Calculated properties

Crystal; Symmetry; Case; Method; Remark; Isotropic ³¹P hyperfine coupling a [MHz]; Axial ³¹P hyperfine coupling b (A∥ = a + 2b) [MHz]
zinc blende gallium monophosphide; -; vacancy–N complex (V_Ga–N_P), charge -1, spin 1, about C3v symmetry, nucleus: P with 3 Ga at 2.34 to 2.36 Å, with the most spin, mean of 3 alike; PBEsol on HSE06 geometries; "the isotropic part lacks core polarization; in a test radical the isotropic part was over 25% off the all-electron value"; 202; 59.8
zinc-blende InP; F-43m; Mg on In's site next to a vacancy of P, charge +1, spin 1/2, about C3v symmetry, nucleus: P with 4 In at 2.52 to 2.59 Å, 2.52 Å from the atom with the most spin, mean of 3 alike; DD-PBE0 on HSE06 geometries; "this charge is never the stable one; the isotropic part lacks core polarization"; 12.4; 9.73
4H-carborundum; -; P–Be complex (P_C–Be_Si), 4H polytype, charge 0, spin 1/2, on the hexagonal site of Si and the quasi-cubic site of C, about C1 symmetry, nucleus: P with 1 Be at 2.12 Å and 3 Si at 2.16 to 2.17 Å, part of the defect and with the most spin; hybrid DFT (HSE06); the isotropic part lacks core polarization; 440; 113